Computed values

DFT (LDA) gives the Sn₃Sc (0001) surface in P6₃/mmc, #194 (5.6 Å thick film) (remark: doubtful: it includes the strain energy of another functional's geometry) a surface energy of 0.54 J/m2.

DFT-PBEsol predicts that the Ga₂NP (112̄0) surface in P3m1, #156 (7.0 Å thick film) has a surface energy of 0.42 J/m2.

r2SCAN+SOC predicts that the (110) surface of Au in Fm-3m (10.1 Å film) (remark: doubtful: it includes the strain energy of another functional's geometry) has a surface energy of 1.13 J/m2. In the lab, Au (Fm-3m) shows a mean surface energy of 1.37 J/m².

SevenNet-l3i5 (machine-learned potential) gives the titanium orthosilicate (100) surface in Cmmm, #65 (9.4 Å thick film) a surface energy of 0.74 J/m2.